Computed values

amorphous Al2O3 with 7.2 OH per nm², surface Al atom (bonded to 4 O, and to O of the adsorbate; 2.4 Å below the adsorbate-free surface's top heavy atom) beside reacted atomic O (turned into HO2 (with OH from the slab, on Al)), coverage 0.90 per nm² / r2SCAN ΔSCF on r2SCAN+rVV10 geometries (remark: one small patch, and a learned potential made the glass; the surface is metastable, as it has a lower form; other products may be lower) / ΔBE(Al 2p3/2) vs. the substrate peak: 0.66 eV / Al 2p3/2 CLS in the initial-state approximation, relative to the substrate peak: 0.47 eV / final-state (screening) contribution to the Al 2p3/2 binding energy shift from the substrate line: 0.19 eV